Computed values

formula; symmetry; system; method; remark; result
Co₆Pd₅Ni; Immm; -; PET-OMat-S (machine-learned potential); doubtful: it relaxed to a cell whose proportions differ from the given one's by over 8%; frequency of the lowest Γ-point optical mode (negative values denote imaginary frequencies) 95.82 cm-1
γ-MgH2; Pbcn; -; DFT-HSE06; -; "computed E_g (direct) 4.876 eV; direction-averaged hole mass m_h (harmonic mean) 1.074 mₑ"
Sr₂MnGe₂OS₆; P4̄2₁m; ferromagnetic (100) planes stacked antiferromagnetically; r2SCAN+rVV10; -; magnetization M 0.00 Bohr magnetons per atom
B19 WIr; Pmma; uniaxial strain ε = +1.2% along [001]; DFT-PBEsol; doubtful; Fermi velocity averaged over the Fermi surface 5.382 10⁵ m/s